DFT results

## CaSc₂Pd₂ intermetallic (P4/mbm), (100) surface plane, 3.9-Å-thick slab
r2SCAN+SOC results
workfunction: 3.35 eV

## rhodium palladium arsenide (RhPdAs) (P4/nmm), (100) surface plane, 5.8-Å-thick slab
hybrid DFT (HSE06) results
workfunction: 4.70 eV